## SiO$_{2}$ on pseudomorphic Si$_{0.75}$Ge$_{0.25}$(110) with the in-plane lattice constant of Si, Si dangling bond (backed by three Si, a centre of the Pb family) with N in place of the Si near the interface, 1.0 Å into the Si0.75Ge0.25 from interface 1
HISS results
remark: one site in one model; not checked against measurements
passivation reaction energy (negative if exothermic) exchanging atoms with N2 molecules and Si (Fermi level at mid-gap of Si0.75Ge0.25): -1.23 eV